Simulation summary

Formula	Symmetry	Theory	Electronic density of states near the Fermi level (within about 0.2 eV) [states/eV per atom]	Average v_F [10⁵ m/s]	Polarization-averaged intraband plasma energy [eV]	Free-carrier plasma energy in the ab plane [eV]	Drude plasma frequency for light polarized along c [eV]	Bulk resistivity × MFP, directional mean [10⁻¹⁶ Ω m²]
Pt2Ge	I4/mmm, no. 139	PBEsol	0.267	10.37	7.017	5.825	8.936	11.09